[PET-OMat-S (machine-learned potential)] Pt4Pd5Zn4 (I4/m): mean atomic volume = 14.9 Å3/atom
[PBEsol] W3MoCr2 (P4/mmm) (remark: without LO-TO splitting): highest-frequency Γ mode without LO–TO splitting = 325 cm^-1
[mBEEF] K2Li2HfSe4 (C2/m), neutral Li vacancy, 27-atom cell, from the pure elements (remark: doubtful: it includes the strain energy of another functional's geometry): defect formation energy = 3.19 eV
[HISS] LiSr2AgO4 (P4/mmm), point defect V_{Sr}^{×}, supercell size: 32 atoms: calculated largest energy gap near the Fermi level = 1.782 eV, calculated ε(lowest unoccupied) − ε(highest occupied) = 0.261 eV, total spin moment m_s of the cell = 2 Bohr magnetons, largest single-site spin moment (m_max) = 0.237 Bohr magnetons
[PBEsol] Ta2TiO6 (P42/mnm), (001) surface, 13.3 Å film: DOS within ~0.2 eV of E_F = 0.432 states/eV per atom, spin polarization P close to the Fermi level = 27.97 %, largest single-site spin moment (m_max) = 0.277 Bohr magnetons
[r2SCAN+rVV10] Fe7Co (R-3m), point defect V_{Fe}^{×} (site 3 of 4), in the cobalt-rich limit, using a cell of 32 atoms: defect formation energy = 1.88 eV
[PBE0] Cs2FeF4 (I4/mmm): magnetic moment per atom = 0.57 μB/atom
[r2SCAN+SOC] BaPt2As2(100) slab (I4/mmm), 6.7 Å thick film (remark: doubtful): DOS within ~0.2 eV of E_F = 0.490 states/eV per atom
[HSE06] Mg3Cd3Zn2S8 (P-4), point defect V_{Zn}^{×} (site 2 of 2), supercell size: 32 atoms: total spin moment m_s of the cell = 2 Bohr magnetons, largest single-site spin moment (m_max) = 0.310 Bohr magnetons
[r2SCAN] MoNi2Cu (P4/mmm): mean atomic volume = 11.9 Å3/atom
[r2SCAN] Zr3As2(001) slab (Pnma), 10.1 Å thick film: mean NN distance = 2.714 Å, film thickness measured between the outermost atomic centers = 8.837 Å, shortest interatomic distance d_min = 2.665 Å
[HSE06] Mg15Sc (P-6m2), point defect Zn_{Mg} (site 3 of 5), 1 out of 45: DOS within ~0.4 eV of E_F = 0.402 states/eV per atom
[r2SCAN] Y4Nb2Ir8GaSi5 (Cmm2), two widely spaced dopants: DOS within ~0.4 eV of E_F = 0.540 states/eV per atom, pairwise interaction energy ΔE_int (positive = repulsive) = 0.064 eV
[HSE06] Ca2C2At (C2/c), (010) surface, 4.2 Å film (remark: doubtful: it includes the strain energy of another functional's geometry): specific surface energy = 0.50 J/m^2
[HSE06] α-ThSi2-type lanthanum digermanide (I41/amd), point defect Si_{Ge}, 1 out of 20: DOS within ~0.4 eV of E_F = 0.353 states/eV per atom
[HISS] ZrMoO4(110) slab (I41/amd), 3.5 Å thick film: valence band maximum below the vacuum level = 5.15 eV